Relaxed structures from a DFT study of Ga on Hf's site near the interface of amorphous HfO2 on amorphous InGa3Zn2O8

They can include metastable forms and reference structures, such as a clean host or a free molecule. Learned potentials proposed many of the starting structures, and made any amorphous part.

A periodic cell (Ga31Hf39In10O160Zn20, net moment 1 μB), relaxed in r2SCAN:
260
Lattice="11 0 0 0 11 0 0 0 25.96" pbc="T T T"
Ga 0.895 4.815 0.186
O 0.638 1.298 0.363
Ga 1.83 9.322 0.545
O 4.535 5.713 0.737
O 4.299 10.965 0.654
O 0.585 7.988 0.783
O 10.279 5.805 0.948
O 3.478 8.433 0.902
Zn 4.77 1.868 0.98
In 9.73 2.421 1.073
O 7.686 9.936 1.331
Zn 7.277 0.835 1.708
O 1.841 5.473 1.684
O 7.197 5.844 1.7
Zn 7.089 7.944 1.792
In 9.778 9.803 1.828
O 1.031 10.327 1.929
Ga 1.397 1.268 2.114
O 6.22 2.607 2.136
Zn 5.71 4.56 2.068
Ga 4.506 9.756 2.089
O 3.156 1.998 2.174
Ga 0.511 6.746 2.261
O 9.053 7.766 2.335
O 0.587 3.006 2.373
In 3.47 6.748 2.448
O 9.337 0.848 2.464
Ga 8.903 5.586 2.53
O 8.901 3.699 2.558
Zn 2.636 3.812 2.699
O 5.234 8.06 2.859
O 5.762 0.047 2.983
O 1.706 7.836 3.149
O 4.238 4.888 3.378
O 3.341 10.141 3.473
Zn 7.544 2.851 3.624
O 10.593 5.774 3.56
Zn 4.036 0.987 3.709
Ga 1.5 9.645 3.728
Ga 0.159 4.042 3.874
O 10.289 9.634 3.99
O 1.169 0.742 4.059
O 8.169 6.04 4.287
In 10.075 0.786 4.497
In 9.05 7.942 4.495
Ga 6.738 10.649 4.471
O 1.892 4.231 4.566
Ga 5.434 7.885 4.713
O 7.091 8.884 4.697
O 8.005 0.983 4.927
O 3.451 6.888 4.879
O 10.237 2.949 5.035
O 6.598 3.55 5.104
Ga 3.448 5.042 5.155
O 3.67 1.967 5.265
Ga 7.196 5.19 5.549
O 1.597 9.309 5.587
O 5.878 6.439 5.718
O 5.848 0.253 5.967
In 1.872 1.29 6.018
Ga 2.73 8.014 6.122
Zn 5.045 2.905 6.163
O 4.543 8.701 6.332
O 10.795 0.337 6.55
O 9.703 7.91 6.473
Zn 10.996 9.323 6.678
Ga 7.433 1.137 6.757
Ga 10.401 3.405 6.804
O 4.055 4.531 6.836
Ga 4.697 10.401 7.091
O 1.011 2.67 7.343
O 7.896 5.197 7.281
O 10.489 5.159 7.278
O 2.992 0.045 7.393
Zn 5.605 7.234 7.41
O 6.275 2.332 7.582
O 9.045 2.322 7.569
Ga 9.079 6.619 7.632
O 1.982 7.441 7.702
O 8.279 10.769 7.765
Ga 9.903 0.626 8.203
O 7.354 7.655 8.233
Zn 0.872 5.895 8.271
O 5.729 10.412 8.598
In 7.647 3.623 8.693
O 0.352 9.844 8.658
Ga 4.168 4.684 8.764
Ga 7.4 9.442 8.83
O 4.482 6.674 8.879
Ga 2.15 10.391 8.905
Zn 1.674 2.715 9.075
Zn 5.431 1.545 9.173
O 3.698 2.908 9.162
O 10.15 6.894 9.236
Ga 2.787 7.416 9.441
O 5.952 4.651 9.573
O 2.285 5.501 9.61
O 3.394 9.202 9.572
O 1.889 0.82 9.992
O 9.894 1.015 10.03
Ga 10.669 8.714 10.009
O 7.13 2.073 10.107
O 8.899 9.357 10.099
In 6.302 6.669 10.161
O 8.767 4.206 10.461
O 6.381 8.865 10.467
O 1.272 7.849 10.608
Ga 4.816 9.909 10.649
Ga 9.491 5.885 10.72
O 4.771 0.727 10.753
O 1.044 3.204 10.82
Ga 8.308 0.998 11.006
Zn 0.444 0.503 11.188
In 3.28 2.054 11.203
O 8.102 6.912 11.209
Ga 1.748 4.89 11.416
Zn 7.188 3.5 11.59
O 3.413 4.073 11.728
Ga 7.904 8.865 11.657
O 10.845 5.314 11.825
O 5.069 6.696 11.847
O 0.016 9.619 11.854
In 10.258 3.188 12.216
O 7.675 10.749 12.195
O 4.478 9.386 12.366
O 8.392 2.16 12.513
Ga 4.696 5.073 12.482
Ga 1.067 8.065 12.505
O 1.998 6.347 12.819
O 2.833 1.004 12.936
O 0.009 1.307 12.908
O 6.052 3.969 12.977
Zn 5.65 8.071 13.169
O 7.533 8.356 13.36
O 1.127 3.714 13.495
O 10.549 7.439 13.497
Zn 10.336 10.421 13.475
Zn 3.434 10.264 13.601
Hf 0.202 5.548 14.027
O 2.09 8.668 14.022
Hf 7.407 0.771 14.1
O 9.555 4.365 14.072
Hf 1.634 1.949 14.198
O 4.191 5.309 14.289
Zn 8.886 7.626 14.486
O 5.75 1.948 14.737
Hf 3.154 6.992 14.674
O 8.905 10.655 14.767
O 4.904 7.974 14.956
O 0.477 10.737 15.036
Hf 5.388 3.909 15.068
O 8.479 2.097 15.324
O 6.128 10.569 15.287
O 1.705 5.729 15.384
O 3.221 2.628 15.474
O 6.999 4.999 15.526
O 3.231 10.677 15.49
Ga 8.592 3.979 15.598
O 10.165 6.156 15.833
O 0.647 2.004 15.95
Hf 9.968 0.876 16.117
O 7.95 7.861 16.129
Hf 1.578 9.503 16.149
Hf 4.671 0.916 16.167
Hf 6.163 8.817 16.423
O 2.717 7.719 16.599
O 10.996 8.102 16.676
O 5.311 3.857 17.072
O 0.211 4.154 17.064
Hf 1.958 3.03 17.227
Hf 0.835 6.224 17.173
O 8.536 4.292 17.427
O 5.481 7.149 17.535
O 10.081 10.379 17.508
O 6.03 1.165 17.642
Hf 6.852 5.579 17.728
Hf 9.129 8.452 17.743
O 3.546 1.77 17.884
O 9.555 1.82 17.889
O 7.469 9.617 17.942
O 4.909 9.723 17.856
O 2.106 10.131 17.899
O 2.352 4.874 18.101
Hf 3.705 8.077 18.445
O 8.229 6.802 18.648
O 1.108 1.867 18.678
Hf 10.098 3.661 18.718
Hf 5.312 2.798 18.833
O 10.789 5.777 18.896
O 1.681 7.498 18.976
Hf 6.444 10.911 19.247
Hf 10.077 0.42 19.275
Hf 2.683 0.492 19.35
O 6.075 4.748 19.364
O 10.148 8.4 19.529
O 6.968 2.061 19.812
O 3.895 6.529 19.752
O 4.665 0.908 20.012
Hf 1.813 5.612 19.978
O 8.814 4.49 20.059
O 3.273 9.42 20.084
O 8.383 10.773 20.134
O 0.774 10.773 20.185
O 0.717 3.939 20.33
O 4.195 3.418 20.43
Hf 9.473 6.426 20.395
O 9.835 2.094 20.477
Hf 0.961 8.754 20.52
O 6.165 9.689 20.943
O 2.388 1.587 21.165
Hf 4.8 5.288 21.157
Hf 7.749 3.202 21.264
O 0.427 6.776 21.275
O 8.107 7.635 21.318
Hf 0.575 2.312 21.495
O 2.7 5.559 21.777
Hf 8.133 9.575 21.82
O 6.691 4.845 21.93
Hf 4.386 8.994 21.862
O 10.295 9.448 21.928
Hf 4.252 1.976 22.003
O 5.348 7.132 22.049
O 2.303 8.411 22.142
O 9.164 5.565 22.363
O 6.277 2.103 22.481
O 4.244 10.916 22.512
O 4.295 3.938 22.895
Hf 7.272 6.606 22.913
O 8.736 2.763 22.98
O 0.495 3.454 23.124
Hf 1.656 6.736 23.085
O 0.445 0.909 23.215
O 7.272 8.637 23.508
O 8.692 10.724 23.495
Hf 10.683 10.134 23.741
Hf 9.664 4.365 23.892
O 3.196 1.681 24.018
O 0.331 8.174 23.955
O 4.308 8.882 24.01
Hf 7.126 2.154 24.39
O 3.134 6.33 24.409
O 0.344 5.763 24.514
O 5.836 5.91 24.468
Hf 3.94 10.824 24.547
Hf 1.286 2.149 24.645
O 6.084 0.263 24.668
O 8.56 6.422 24.654
Hf 4.168 4.44 24.774
O 1.937 10.255 24.943
O 8.056 3.858 25.103
Hf 7.513 9.925 25.153
Hf 4.671 7.413 25.349
O 5.44 2.961 25.394
Hf 10.209 7.327 25.39
O 10.701 3.468 25.525
O 2.355 3.79 25.468
O 9.616 9.372 25.525
Zn 7.236 5.435 25.807
O 8.216 1.217 25.881
O 6.334 8.334 25.955

A periodic cell (Ga31Hf39In10O160Zn20, charge +1), relaxed in HSE06:
260
Lattice="11 0 0 0 11 0 0 0 25.96" pbc="T T T"
Ga 0.923 4.834 0.156
O 0.676 1.313 0.373
Ga 1.85 9.332 0.55
O 4.339 10.972 0.644
O 4.56 5.728 0.693
O 0.628 7.983 0.764
O 10.305 5.828 0.915
O 3.507 8.45 0.882
Zn 4.782 1.881 0.989
In 9.776 2.429 1.097
O 7.723 9.942 1.29
Zn 7.31 0.835 1.701
O 1.863 5.474 1.657
O 7.221 5.853 1.69
Zn 7.108 7.953 1.791
In 9.784 9.806 1.849
O 1.026 10.323 1.931
Ga 1.412 1.263 2.133
O 6.236 2.613 2.133
Zn 5.732 4.574 2.062
Ga 4.524 9.77 2.091
O 3.164 2.002 2.178
Ga 0.533 6.74 2.243
O 0.597 2.991 2.394
In 3.486 6.758 2.418
O 9.064 7.776 2.352
O 9.349 0.85 2.476
O 8.914 3.71 2.546
Ga 8.918 5.595 2.539
Zn 2.642 3.821 2.693
O 5.232 8.068 2.854
O 5.784 0.045 2.99
O 1.734 7.833 3.121
O 4.243 4.921 3.352
O 3.34 10.158 3.449
O 10.614 5.762 3.528
Zn 7.556 2.871 3.623
Zn 4.047 0.995 3.71
Ga 1.514 9.636 3.723
Ga 0.171 4.039 3.883
O 10.272 9.636 3.998
O 1.166 0.73 4.071
O 8.199 6.038 4.302
In 10.075 0.779 4.512
In 9.03 7.955 4.507
Ga 6.738 10.653 4.492
O 1.91 4.247 4.551
Ga 5.421 7.883 4.712
O 7.078 8.884 4.684
O 3.467 6.903 4.886
O 8.012 0.967 4.958
O 10.248 2.947 5.039
O 6.607 3.567 5.101
Ga 3.458 5.06 5.14
O 3.684 1.95 5.28
Ga 7.207 5.2 5.56
O 1.581 9.284 5.572
O 5.898 6.456 5.722
O 5.856 0.237 5.996
In 1.879 1.289 6.006
Ga 2.732 8.019 6.127
Zn 5.061 2.909 6.167
O 4.537 8.709 6.335
O 9.678 7.904 6.483
O 10.777 0.33 6.57
Zn 10.982 9.321 6.676
Ga 7.43 1.126 6.781
Ga 10.4 3.396 6.81
O 4.063 4.539 6.822
Ga 4.691 10.397 7.11
O 1.02 2.661 7.314
O 10.483 5.146 7.287
O 7.893 5.192 7.297
O 2.976 0.033 7.382
Zn 5.604 7.245 7.416
O 6.281 2.324 7.603
O 9.047 2.328 7.595
Ga 9.071 6.607 7.64
O 1.972 7.45 7.699
O 8.257 10.776 7.816
Ga 9.884 0.628 8.22
Zn 0.863 5.909 8.258
O 7.331 7.657 8.276
O 5.7 10.393 8.633
In 7.636 3.617 8.717
Ga 4.196 4.711 8.744
O 0.322 9.838 8.685
O 4.471 6.686 8.888
Ga 7.383 9.438 8.874
Ga 2.123 10.394 8.889
Zn 1.736 2.704 9.024
Zn 5.427 1.565 9.215
O 3.72 2.949 9.192
O 10.106 6.876 9.256
Ga 2.757 7.428 9.446
O 5.964 4.676 9.56
O 2.275 5.533 9.609
O 3.353 9.206 9.568
O 1.868 0.825 9.977
Ga 10.632 8.678 10.013
O 9.882 1.032 10.054
O 8.872 9.355 10.14
O 7.117 2.079 10.156
In 6.287 6.68 10.178
O 8.753 4.194 10.483
O 6.362 8.875 10.522
O 1.226 7.836 10.628
Ga 4.78 9.915 10.631
O 1.055 3.269 10.731
O 4.721 0.732 10.77
Ga 9.462 5.881 10.759
Ga 8.296 0.994 11.034
Zn 0.449 0.352 11.161
In 3.245 2.074 11.217
O 8.082 6.914 11.245
Ga 1.719 4.964 11.384
Zn 7.171 3.499 11.684
Ga 7.887 8.869 11.712
O 3.308 4.06 11.819
In 10.312 3.091 11.921
O 10.801 5.281 11.855
O 5.086 6.607 11.868
O 10.931 9.545 11.907
O 4.381 9.353 12.328
O 7.705 10.763 12.258
O 8.434 2.198 12.524
Ga 4.67 5.003 12.529
Ga 0.945 7.987 12.552
O 10.957 1.234 12.801
O 1.966 6.333 12.81
O 2.712 1.036 12.905
O 5.916 3.792 13.047
Zn 5.583 8.074 13.114
O 7.471 8.319 13.403
Zn 3.33 10.299 13.507
Zn 10.295 10.428 13.513
O 0.704 3.592 13.556
O 10.5 7.356 13.591
O 1.997 8.702 14.029
Hf 7.452 0.864 14.118
O 8.985 5.032 14.145
Hf 0.037 5.444 14.126
Hf 1.47 1.861 14.222
O 4.156 5.311 14.306
Zn 8.59 7.043 14.276
Hf 3.102 6.997 14.59
O 8.946 10.8 14.834
O 5.742 1.833 14.901
O 4.89 7.928 14.931
O 0.532 0 15.06
O 3.068 2.741 15.238
Hf 5.042 3.722 15.172
O 6.276 10.448 15.22
O 8.532 2.25 15.303
O 1.658 5.83 15.353
O 3.193 10.728 15.409
Ga 8.425 4.091 15.652
O 6.641 4.762 15.886
O 0.656 2.26 16.107
O 10.225 5.961 16.13
Hf 1.579 9.574 16.115
Hf 9.986 1.045 16.159
O 10.661 4.569 16.215
O 7.993 7.619 16.172
Hf 4.847 0.512 16.268
Hf 6.256 8.682 16.296
O 2.704 7.746 16.561
O 0.042 8.255 16.674
O 4.5 3.657 17.13
Hf 0.939 6.448 17.137
Hf 2.318 2.932 17.178
O 8.507 4.349 17.51
O 4.904 9.767 17.517
O 10.074 10.495 17.503
O 5.501 7.232 17.598
O 6.176 1.197 17.672
Hf 9.181 8.499 17.697
O 3.595 1.46 17.787
Hf 6.946 5.719 17.785
O 9.616 1.94 17.929
O 7.487 9.604 17.889
O 2.191 10.011 17.919
O 2.037 4.759 17.992
Hf 3.723 8.131 18.38
O 1.241 1.817 18.675
O 8.292 6.884 18.715
Hf 5.325 2.75 18.807
Hf 10.096 3.751 18.759
O 10.812 5.748 18.788
O 1.714 7.503 18.959
O 6.07 4.689 19.206
Hf 10.213 0.5 19.259
Hf 6.623 10.979 19.281
Hf 2.737 0.438 19.361
O 10.194 8.392 19.494
O 3.844 6.402 19.602
O 7.042 2.065 19.851
Hf 1.818 5.606 19.927
O 4.749 0.929 19.981
O 3.492 9.404 20.028
O 8.856 4.5 20.064
O 8.522 10.785 20.115
O 0.853 10.742 20.185
O 0.718 3.954 20.326
O 4.218 3.4 20.389
Hf 9.516 6.453 20.388
O 9.911 2.128 20.485
Hf 0.949 8.743 20.519
O 6.279 9.747 20.935
Hf 4.776 5.289 21.094
O 2.447 1.579 21.17
O 0.458 6.757 21.233
Hf 7.774 3.21 21.309
O 8.185 7.645 21.33
Hf 0.646 2.335 21.51
O 2.719 5.561 21.727
O 6.688 4.872 21.829
Hf 4.482 9.024 21.847
Hf 8.216 9.584 21.82
O 5.372 7.144 21.94
O 10.376 9.431 21.926
Hf 4.296 1.986 22.003
O 2.368 8.404 22.06
O 9.152 5.532 22.339
O 6.32 2.146 22.499
O 4.316 10.938 22.509
O 4.313 3.949 22.859
Hf 7.287 6.604 22.878
O 8.772 2.76 23.002
O 0.535 3.46 23.132
Hf 1.716 6.751 23.059
O 0.491 0.92 23.214
O 7.279 8.649 23.461
O 8.766 10.696 23.49
Hf 10.762 10.135 23.75
Hf 9.695 4.377 23.895
O 0.415 8.182 23.942
O 3.233 1.682 24.017
O 4.339 8.892 23.988
Hf 7.156 2.184 24.421
O 5.863 5.936 24.419
O 3.178 6.343 24.369
O 0.381 5.77 24.476
Hf 3.984 10.832 24.545
O 8.603 6.461 24.609
O 6.141 0.268 24.67
Hf 1.322 2.158 24.657
Hf 4.2 4.455 24.746
O 1.969 10.269 24.947
O 8.064 3.913 25.068
Hf 7.558 9.911 25.127
Hf 4.701 7.429 25.341
O 5.455 2.979 25.39
O 2.386 3.81 25.438
Hf 10.262 7.335 25.366
O 10.727 3.477 25.53
O 9.668 9.368 25.507
Zn 7.277 5.503 25.784
O 8.261 1.273 25.893
O 6.379 8.321 25.93

A periodic cell (Ga31Hf39In10O160Zn20, charge +1), relaxed in HSE06:
260
Lattice="11 0 0 0 11 0 0 0 25.96" pbc="T T T"
Ga 0.883 4.802 0.188
O 0.654 1.292 0.381
Ga 1.826 9.303 0.551
O 4.529 5.702 0.699
O 4.303 10.955 0.655
O 0.617 7.941 0.754
O 10.271 5.795 0.941
O 3.485 8.425 0.886
Zn 4.757 1.862 1
In 9.741 2.407 1.099
O 7.691 9.918 1.307
Zn 7.277 0.814 1.705
O 1.839 5.455 1.676
O 7.2 5.834 1.703
Zn 7.09 7.931 1.798
In 9.765 9.797 1.844
O 1.01 10.3 1.929
Ga 1.395 1.25 2.135
O 6.216 2.596 2.14
Zn 5.716 4.555 2.084
Ga 4.504 9.748 2.091
O 3.147 1.988 2.189
Ga 0.511 6.727 2.253
O 9.063 7.767 2.339
O 0.582 2.984 2.389
In 3.465 6.744 2.423
O 9.332 0.832 2.474
Ga 8.906 5.569 2.537
O 8.895 3.686 2.557
Zn 2.634 3.806 2.705
O 5.218 8.052 2.855
O 5.763 0.029 2.99
O 1.712 7.819 3.127
O 4.228 4.913 3.364
O 10.598 5.75 3.543
O 3.325 10.134 3.454
Zn 7.542 2.837 3.629
Zn 4.023 0.971 3.718
Ga 1.497 9.622 3.723
Ga 0.171 4.031 3.881
O 10.271 9.629 3.993
O 1.162 0.72 4.068
O 8.186 6.042 4.289
In 10.073 0.773 4.502
In 9.035 7.947 4.495
Ga 6.735 10.641 4.481
O 1.903 4.239 4.565
Ga 5.419 7.874 4.708
O 7.078 8.875 4.678
O 8.005 0.971 4.935
O 3.458 6.903 4.891
O 10.264 2.933 5.04
O 6.595 3.567 5.094
Ga 3.447 5.063 5.15
O 3.668 1.931 5.288
Ga 7.203 5.198 5.546
O 1.589 9.284 5.576
O 5.886 6.442 5.716
O 5.859 0.237 5.984
In 1.87 1.264 6.024
Ga 2.744 8.026 6.136
Zn 5.045 2.909 6.151
O 4.552 8.705 6.338
O 9.692 7.907 6.467
O 10.784 0.323 6.55
Zn 0 9.315 6.686
Ga 7.425 1.134 6.761
Ga 10.424 3.399 6.803
O 4.058 4.536 6.828
Ga 4.708 10.396 7.108
O 10.512 5.147 7.278
O 7.914 5.205 7.274
O 2.996 0.02 7.393
O 1.011 2.628 7.356
Zn 5.62 7.241 7.408
O 6.281 2.341 7.579
O 9.048 2.333 7.557
Ga 9.099 6.613 7.626
O 2.015 7.451 7.72
O 8.268 10.783 7.783
Ga 9.891 0.649 8.181
Zn 0.886 5.922 8.26
O 7.342 7.659 8.257
O 5.722 10.416 8.626
In 7.665 3.629 8.671
Ga 4.203 4.7 8.749
O 0.396 9.828 8.659
Ga 7.413 9.442 8.843
O 4.494 6.67 8.888
Ga 2.173 10.386 8.916
Zn 1.698 2.707 9.081
Zn 5.432 1.575 9.187
O 3.714 2.95 9.201
O 10.169 6.887 9.223
Ga 2.8 7.424 9.467
O 5.991 4.668 9.574
O 2.291 5.518 9.621
O 3.411 9.208 9.613
O 1.935 0.825 9.996
O 9.916 1.014 10.002
Ga 10.706 8.713 10.003
O 7.155 2.07 10.087
O 8.931 9.309 10.076
In 6.289 6.692 10.178
O 8.817 4.192 10.439
O 6.416 8.909 10.503
O 1.289 7.86 10.642
Ga 9.513 5.88 10.696
Ga 4.835 9.951 10.652
O 4.782 0.777 10.787
O 1.059 3.196 10.84
Ga 8.346 1.029 10.992
Zn 0.472 0.515 11.163
In 3.277 2.088 11.229
O 8.105 6.882 11.185
Ga 1.741 4.905 11.385
Zn 7.183 3.545 11.526
Ga 7.959 8.81 11.642
O 3.386 4.095 11.803
O 10.89 5.351 11.793
O 5.021 6.765 11.841
O 0.023 9.64 11.854
In 10.225 3.222 12.212
O 8.008 10.713 12.244
O 4.545 9.496 12.396
O 8.315 2.187 12.501
Ga 4.641 5.156 12.504
Ga 1.053 8.114 12.543
O 2.736 1.055 12.944
O 10.893 1.286 12.865
O 6.125 4.177 12.912
O 2.023 6.398 12.869
Zn 5.666 8.132 13.175
Zn 9.974 10.52 13.224
O 7.561 8.335 13.35
O 10.546 7.46 13.501
O 1.026 3.684 13.551
Zn 3.491 10.346 13.634
O 9.476 4.404 13.907
Hf 0.179 5.562 14.006
Hf 7.435 0.902 14.126
O 2.067 8.769 14.064
Hf 1.492 1.877 14.2
O 4.245 5.332 14.364
O 5.707 2.022 14.524
Zn 8.892 7.613 14.521
Hf 3.151 7.034 14.677
O 8.935 10.686 14.825
Hf 5.646 4.027 14.96
O 4.893 8.044 14.96
O 0.605 0.245 15.302
O 8.428 2.174 15.343
O 6.171 10.697 15.336
O 1.672 5.806 15.399
O 2.933 2.424 15.544
O 3.366 10.707 15.54
O 7.1 5.154 15.636
Ga 8.882 4.389 15.665
O 10.136 5.96 15.806
Hf 4.724 1.136 16.127
O 0.299 2.451 16.089
Hf 1.642 9.663 16.129
Hf 9.811 0.923 16.203
O 7.944 7.883 16.176
Hf 6.155 8.906 16.442
O 2.69 7.777 16.588
O 0.036 8.303 16.637
O 5.156 3.402 16.786
O 0.055 3.696 16.755
Hf 0.781 6.48 17.068
Hf 2.046 2.958 17.309
O 8.562 4.321 17.487
O 5.479 7.179 17.508
O 10.043 10.439 17.573
O 6.025 1.106 17.672
Hf 6.971 5.741 17.731
Hf 9.159 8.542 17.727
O 7.494 9.666 17.93
O 2.192 10.091 17.924
O 3.551 1.76 17.977
O 9.446 1.816 17.997
O 2.204 4.829 17.993
O 4.973 9.653 18.004
Hf 3.702 8.071 18.431
O 1.069 1.761 18.627
O 10.785 5.66 18.701
O 8.277 6.885 18.681
Hf 5.364 2.772 18.79
Hf 10.028 3.611 18.809
O 1.651 7.487 18.942
O 6.03 4.724 19.116
Hf 10.088 0.417 19.342
Hf 6.434 10.875 19.284
Hf 2.705 0.44 19.395
O 10.181 8.371 19.508
O 3.83 6.437 19.67
O 6.973 2.057 19.844
Hf 1.781 5.595 19.886
O 4.678 0.875 20.05
O 8.783 4.492 20.069
O 3.257 9.373 20.117
O 0.805 10.748 20.212
O 8.39 10.746 20.168
O 0.687 3.908 20.277
O 4.266 3.395 20.406
Hf 9.49 6.424 20.378
O 9.841 2.103 20.523
Hf 0.973 8.735 20.534
O 6.181 9.668 20.991
Hf 4.723 5.272 21.148
O 2.393 1.625 21.151
O 0.418 6.723 21.205
Hf 7.726 3.183 21.318
O 8.141 7.602 21.315
Hf 0.588 2.325 21.539
O 2.654 5.511 21.712
O 6.646 4.844 21.831
Hf 8.149 9.541 21.838
Hf 4.389 8.987 21.886
O 10.323 9.427 21.921
Hf 4.266 1.965 21.997
O 5.323 7.115 22.002
O 2.295 8.349 22.143
O 9.131 5.512 22.343
O 6.278 2.116 22.512
O 4.226 10.914 22.521
O 4.267 3.933 22.876
Hf 7.258 6.571 22.886
O 8.724 2.749 23.02
O 0.499 3.463 23.139
Hf 1.645 6.678 23.067
O 0.446 0.905 23.222
O 7.276 8.59 23.499
O 8.717 10.667 23.503
Hf 10.713 10.104 23.745
Hf 9.641 4.368 23.923
O 0.325 8.133 23.931
O 3.19 1.67 24.032
O 4.31 8.878 24.008
Hf 7.12 2.15 24.431
O 5.835 5.898 24.434
O 3.14 6.313 24.363
O 0.337 5.74 24.513
O 8.577 6.387 24.622
Hf 3.938 10.819 24.558
O 6.1 0.237 24.672
Hf 1.284 2.141 24.666
Hf 4.159 4.426 24.767
O 1.93 10.233 24.945
O 8.03 3.864 25.112
Hf 7.52 9.888 25.146
Hf 4.671 7.398 25.338
O 5.419 2.948 25.397
Hf 10.214 7.313 25.388
O 10.69 3.448 25.536
O 2.346 3.787 25.46
O 9.635 9.348 25.525
Zn 7.23 5.46 25.801
O 8.225 1.227 25.898
O 6.342 8.296 25.945
